{"formula": "VFeSb", "sg": "F-43m, No. 216", "xc": "DFT-PBE", "remark": "without LO-TO splitting", "highest zone-center phonon [cm⁻¹]": 272}